Calculated properties

TiMn$_2$S$_6$, sheet by HSE06 → computed widest gap near the Fermi level 0.782 eV, computed gap between filled and empty levels 0.782 eV, largest spin moment on one atom 3.281 μB
CdSnSCl2 [Cmcm], O on the Cl site, 1-in-12 replacement by r²SCAN+rVV10 → net spin moment of the cell 1 μB, largest spin moment on one atom 0.142 μB
orthorhombic Ti$_2$RuNiGe$_2$(110) [Pmn2$_1$, No. 31], 9.7 Å thick by optPBE-vdW → computed band gap 0.00 eV
tetragonal TiNiSi$_2$(101) [P4/nmm, No. 129], 9.8 Å thick by PBEsol → density of states within about 0.2 eV of the Fermi level 0.724 states/eV per atom
monoclinic Nb$_2$RhS$_6$ [C2/m, No. 12], sheet, 1L by r²SCAN+SOC (remark: doubtful: it includes the strain energy of another functional's geometry) → energy of formation -0.96 eV per atom
LiSbO2 [P21/m] by SOGGA → bulk modulus 23 GPa
trigonal Co$_3$PdNi$_2$(11$\bar{2}$0) [P3m1, No. 156], 6.3 Å thick by HSE06 → computed band gap 0.00 eV
tetragonal Cr$_3$Ru [P4/mmm, No. 123], W at the Cr position (13-fold site), sublattice concentration 1/24 by r2SCAN (remark: doubtful) → density of states within about 0.4 eV of the Fermi level 0.729 states/eV per atom, spin polarisation near the Fermi level 48.64 %, net spin moment of the cell 13.41 μB, largest spin moment on one atom 2.056 μB
Cr4VTe8 [P-3m1], Sn substituting for Cr (8-fold site), 1 in 8 by PBEsol+DMFT → largest lasting moment of a d shell in the paramagnet 3.202 μB, largest instantaneous moment of a d shell 3.446 μB
Ti3Cu2Al4 [C2/m], (010) surface, 8.5 Å film by r2SCAN → mean distance to the nearest neighbour 2.529 Å, distance between the film's outermost nuclei 6.723 Å, shortest distance between two atoms 2.372 Å
tetragonal ordered Mg$_{2.5}$Zn$_{0.5}$Ga$_2$(110) [P4/mmm, No. 123], 4.7 Å thick by r2SCAN → computed band gap 0.00 eV
monoclinic TiWO$_3$ [C2/m, No. 12] by PBEsol → density of states within about 0.2 eV of the Fermi level 0.497 states/eV per atom